Simulation summary

Q: What does r2SCAN give for CeIn3 (Pm-3m)?
A: The mean Bader basin volume (Ce) is 22.7 Å³ and the mean Bader basin volume (In) is 27.0 Å³.